Simulation summary

Within SevenNet-l3i5 (machine-learned potential), Sr2ZrNbO6 in P4/mmm (remark: without LO-TO splitting) is found to have a top optical phonon of 662 cm-1. Within GGA-PBEsol, half-Heusler YNiBi (biaxial ε∥ = +1.5%, (001) plane) (remark: without LO-TO splitting) is found to have a top optical phonon of 182 cm-1. CsCl-type nickel monoaluminide (uniaxial [001] strain of +1.2%) was studied in MACE-MPA-0 (machine-learned potential) (remark: without LO-TO splitting), where its top optical phonon equals 275 cm-1. CdMg3O4 in P-4m2 was studied in PET-OMat-S (machine-learned potential) (remark: without LO-TO splitting), where its top optical phonon equals 602 cm-1.